PBE predicts that BaReO3 (Pm-3m, #221) ((111) plane strained biaxially by +1%) has a near-Fermi-level density of states (DOS, window half-width ≈ 0.2 eV) of 0.619 states/eV per atom, a strain-induced change in total energy of 2.425 meV/atom and an avg. in-plane stress (+ = tension) of 2.971 GPa.
PBEsol predicts that Mn3CuZn4 (Im-3m, #229) ((111) plane strained biaxially by -3%) has a net spin moment of 0.00 μB/atom.
WC gives Rb2TaNbO6 (Fm-3m, #225) a computed Eg of 1.72 eV.
PBE predicts that moissanite-6H (silicon carbide) (relaxed from P63mc) has a relative total energy (P3m1 phase taken as zero) of -0.12 meV/atom.
AM05 gives Hf2IrNi (P4/mmm) a near-Fermi-level density of states (DOS, window half-width ≈ 0.2 eV) of 0.818 states/eV per atom and a mean Fermi velocity ⟨vF⟩ of 3.639 10⁵ m/s.
PBE predicts that 2H-SiGe has a mean atomic volume of 21.9 Å3/atom.
PBE gives MnPt6Ni5 (P4/mmm, #123) ((001) plane strained biaxially by +2%) (remark: doubtful) a strain-induced change in total energy of 6.483 meV/atom.
rev-vdW-DF2 gives NbV4C3 (P63/mmc, #194) (P = 5 GPa) a near-Fermi-level density of states (DOS, window half-width ≈ 0.4 eV) of 0.612 states/eV per atom.
r2SCAN gives Sb2Sr2CaCu2O8 (I4/mmm, #139) (remark: doubtful) a near-Fermi-level density of states (DOS, window half-width ≈ 0.4 eV) of 0.153 states/eV per atom.
r2SCAN predicts that CrHfCN (P4/mmm, #123) has a net spin moment of 0.64 μB/atom.
MACE-MPA-0 (machine-learned potential) gives Mn2FeCo3Ni6 (Pmm2, #25) ((001) plane strained biaxially by +0.8%) a strain-induced change in total energy of 1.151 meV/atom and an avg. in-plane stress (+ = tension) of 2.005 GPa.
SevenNet-l3i5 (machine-learned potential) predicts that CdZn3O4 (Amm2, #38) has a ΔEf of -1.28 eV/atom.